r2SCAN+U gives TiGeO2 in Pmmn an average volume per atom of 13.6 Å^3/atom.

DFT-r2SCAN gives the (0001) alpha-quartz germanium(IV) oxide surface a γ$_{surf}$ of 0.84 J m-2.